- otherwise uncovered silicon (001) surface with 2×1 periodicity, reaction SnH2* → SnH* + H* (decomposition of an adsorbed fragment; the group's H moves to a surface Si atom that is bonded to its site) bridging neighbouring atoms of two dimers in one row (Si and Si), 2.36 nm² supercell: rev-vdW-DF2//r²SCAN+rVV10 (remark: not checked against measurements) reaction energy for forming the product at the most favorable site found -1.10 eV
- a-Ta₂O₅ with a surface OH coverage of 4.7 per nm², reaction O-H* + Hf(MeCp)2Me2 → O-Hf(MeCp)2Me* + CH4 (Hf(MeCp)2Me2 = dimethylbis(methylcyclopentadienyl)hafnium), surface cell area 1.27 nm²: optB88-vdW//r²SCAN+rVV10 (remark: not checked against measurements; one patch of a glass that a learned potential made; the slab has a lower form) energy change of reaction from isolated reactants to adsorbed products -3.41 eV, overall reaction energy, separated reactants to separated products -3.09 eV, desorption energy E_des of the gas-phase product 0.32 eV
- the reaction SiH2F* → SiHF* + H* on Ir(111): rev-vdW-DF2 (remark: not checked against measurements) reaction energy E_rxn, non-interacting separate adsorbates -1.12 eV
- reaction of adsorbed ScCp2Cl with adsorbed AlI₂ to give adsorbed ScCp2 and adsorbed AlClI₂ on the Al/Sc-terminated (111) surface of Al₃Sc: RPBE//rev-vdW-DF2 (remark: this method puts whole depositions too far uphill) reaction energy E_rxn, non-interacting separate adsorbates 0.43 eV